{"formula": "bare copper(111)", "case": "reaction Si2Cl6 → Si(SiCl3)Cl2* + Cl* at a full inhibitor layer of butanethiol (bound by BuSH → C4H9S* + ½ H2; 6.1 per nm²), less one molecule per cell,, 1.48 nm² of surface per supercell", "xc": "rev-vdW-DF2//r²SCAN+rVV10", "remark": "not checked against measurements; a product has no bond to the surface, and might desorb", "adsorbed-product state energy with respect to the isolated reactants [eV]": 0.45}
{"formula": "amorphous gallium zinc oxide with an atomic Ga:Zn ratio of 2:1", "case": "O atom (bonded to 3 Ga; 3.56 Å from the defect) at interstitial H (charge -1; as a hydroxyl; nearest metals Ga at 2.4 Å, Ga at 2.4 Å, Ga at 2.5 Å, Ga at 2.5 Å and Ga at 2.6 Å)", "xc": "LAK on r²SCAN geometries", "remark": "such values missed their lab check; a learned potential made the glass; metals trap two of the electrons, and in HSE06 such forms are almost never as stable as charge +1; the sign means little, as η is near 1", "C_Q (e²qQ/h) of ¹⁷O [MHz]": 4.59}